Within r²SCAN+rVV10, polar orthorhombic Hf₀.₂₅Zr₀.₇₅O₂ (S.G. 29, Pca21), 1.56% O site vacancies, uncompensated (fully relaxed, single Zr₂₄Hf₈O₆₃ SQS) (remark: not checked against measurements) is found to have an a of 5.260 Å, a lattice parameter b of 5.051 Å and a c lattice parameter of 5.064 Å.